First-principles data

compound  space group  system  theory  remark  ΔH$_{f}$ [eV atom⁻¹]
hexagonal ZrSn$_{2}$  P6$_{4}$22  -  LDA  doubtful: it includes the strain energy of another functional's geometry  -0.52
monoclinic RuMn$_{3}$Ag$_{2}$  Pm  -  PET-OMat-S (machine-learned potential)  doubtful  0.36
tetragonal Ta$_{2}$CrMo  P4/mmm  -  HSE06  doubtful: it includes the strain energy of another functional's geometry  0.17
orthorhombic ordered Ta$_{1.5}$Nb$_{1.5}$W$_{2}$Mo$_{2}$  Amm2  Amm2-ordered, unlike-pair fraction 50%  HSE06  doubtful: it includes the strain energy of another functional's geometry  -0.06